Calculated properties

r²SCAN+rVV10 predicts that Au3Ta7O19 (P63/m) has a theoretical density of 10.30 g/cm^3, an energy above the lowest-energy combination of other phases of 63 meV atom⁻¹ and a cohesive energy per atom of 6.87 eV per atom.